Within ωB97M-V//ωB97X-D3(BJ), the gas-phase reaction SnH3(SiH3)⁻ → SnH2(SiH3)⁻ + H (remark: not checked against measurements; the ion is at best metastable) is found to have a dissociation energy at 0 K of 0.94 eV.